At the PET-MAD-S 1.6 (machine-learned potential) level, Sr4PbS5 (I4/mmm) shows a G_VRH of 34.28 GPa, an isotropic Young's modulus in the Voigt–Reuss–Hill (VRH) scheme of 84.83 GPa, a C11 of 97.65 GPa, a C12 of 45.51 GPa, a C13 of 19.07 GPa and a C33 of 121.5 GPa. According to PET-OMat-S (machine-learned potential), MnPt7Si2 (I4/mmm) (remark: not the ground state) has a G_VRH of 74.18 GPa, an isotropic Young's modulus in the Voigt–Reuss–Hill (VRH) scheme of 197.9 GPa, a C11 of 278.7 GPa, a C12 of 168.0 GPa, a C13 of 151.8 GPa and a C33 of 286.5 GPa. At the PET-OMat-S (machine-learned potential) level, NiCuAl2 (Fm-3m) shows a G_VRH of 56.26 GPa, an isotropic Young's modulus in the Voigt–Reuss–Hill (VRH) scheme of 148.9 GPa, a C11 of 170.3 GPa, a C12 of 125.3 GPa, a C44 of 102.0 GPa and a Poisson's ratio (Voigt–Reuss–Hill average) of 0.323. At the rVV10 level, InSbSTe2 (Pm) shows a G_VRH of 10.29 GPa, an isotropic Young's modulus in the Voigt–Reuss–Hill (VRH) scheme of 28.03 GPa and a Poisson's ratio (Voigt–Reuss–Hill average) of 0.362. At the SevenNet-0 (machine-learned potential) level, Ba2Cu2SO3 (Fmmm) shows a G_VRH of 39.75 GPa, an isotropic Young's modulus in the Voigt–Reuss–Hill (VRH) scheme of 102.4 GPa, a highest zone-center phonon frequency of the computed cell of 515.3 cm^-1, a Poisson's ratio (Voigt–Reuss–Hill average) of 0.288, a vL (polycrystal) of 4.870 km/s and an isotropic aggregate VS of 2.658 km/s. According to PET-OMat-S (machine-learned potential), Ca2MnN3 (P-1) has a G_VRH of 49.18 GPa, an isotropic Young's modulus in the Voigt–Reuss–Hill (VRH) scheme of 126.5 GPa, a Poisson's ratio (Voigt–Reuss–Hill average) of 0.286, a vL (polycrystal) of 6.733 km/s, an isotropic aggregate VS of 3.684 km/s and a Debye characteristic temperature from elastic data of 513.3 K. At the PET-OMat-S (machine-learned potential) level, MgAg3ZnGa (P21/m) shows a G_VRH of 22.01 GPa, an isotropic Young's modulus in the Voigt–Reuss–Hill (VRH) scheme of 59.81 GPa, a Poisson's ratio (Voigt–Reuss–Hill average) of 0.359, a vL (polycrystal) of 3.635 km/s, an isotropic aggregate VS of 1.705 km/s and a Debye characteristic temperature from elastic data of 219.4 K. According to MACE-MPA-0 (machine-learned potential), CaIrGaAl (R3m) has a G_VRH of 34.47 GPa, an isotropic Young's modulus in the Voigt–Reuss–Hill (VRH) scheme of 88.22 GPa, a C11 of 153.6 GPa, a C12 of 76.11 GPa, a C13 of 20.14 GPa and a C33 of 97.14 GPa. At the SevenNet-0 (machine-learned potential) level, Y5IrRhO12 (C2) shows a G_VRH of 51.77 GPa, an isotropic Young's modulus in the Voigt–Reuss–Hill (VRH) scheme of 138.3 GPa, a highest zone-center phonon frequency of the computed cell of 598.6 cm^-1, an excess enthalpy over a mechanical mixture of C2/m Y5Ir2O12 and C2/m Y5Rh2O12 of -11.18 meV atom⁻¹, a Poisson's ratio (Voigt–Reuss–Hill average) of 0.336 and a vL (polycrystal) of 5.896 km/s. According to PET-OMat-S (machine-learned potential), Cu4Hg2Si2S4Te3Se (P1) has a G_VRH of 23.08 GPa, an isotropic Young's modulus in the Voigt–Reuss–Hill (VRH) scheme of 61.06 GPa, a highest zone-center phonon frequency of the computed cell of 458.2 cm^-1, an excess enthalpy over a mechanical mixture of C2 Cu2HgSiS2Se2 and C2 Cu2HgSiS2Te2 of 5.353 meV atom⁻¹, a Poisson's ratio (Voigt–Reuss–Hill average) of 0.323 and a vL (polycrystal) of 3.896 km/s. According to MACE-MPA-0 (machine-learned potential), Y4HfZrAs5P (Cm) has a G_VRH of 60.05 GPa, an isotropic Young's modulus in the Voigt–Reuss–Hill (VRH) scheme of 147.9 GPa, a highest zone-center phonon frequency of the computed cell of 283.6 cm^-1, an excess enthalpy over a mechanical mixture of Cm Y4Hf2As5P and Cm Y4Zr2As5P of 0.464 meV atom⁻¹, a Poisson's ratio (Voigt–Reuss–Hill average) of 0.232 and a vL (polycrystal) of 5.215 km/s. At the MACE-MPA-0 (machine-learned potential) level, BaLaNi2As2 (P-3m1) shows a G_VRH of 37.20 GPa, an isotropic Young's modulus in the Voigt–Reuss–Hill (VRH) scheme of 94.67 GPa, a C11 of 131.1 GPa, a C12 of 52.39 GPa, a C13 of 39.75 GPa and a C33 of 104.7 GPa.